First-principles data

With DFT-PBEsol, we obtain for InNi4 (Immm) (no spin) an electronic DOS in a window of about ±0.4 eV centered on the Fermi energy of 1.557 states/eV per atom and an energy with respect to the ferromagnetically initialized state of 7.98 meV per Ni atom.
With BEEF-vdW, we obtain for monoclinic Ta2OsIr2NiZn2 (C2) an electronic DOS in a window of about ±0.4 eV centered on the Fermi energy of 0.435 states/eV per atom.
Calculations on orthorhombic Ba2Cr4As4N (Pmmm) (magnetic moments reversed on every other (100) plane) with DFT-PBEsol yield an electronic DOS in a window of about ±0.4 eV centered on the Fermi energy of 0.602 states/eV per atom, a spin polarization near EF of 9.33 %, a largest on-site spin moment of 2.556 μB and a total energy with respect to the ferromagnetically initialized calculation of -44.27 meV per Cr atom.
With DFT-PBEsol, we obtain for tetragonal NbMo2O6 (P4_2/mnm) an electronic DOS in a window of about ±0.4 eV centered on the Fermi energy of 0.406 states/eV per atom.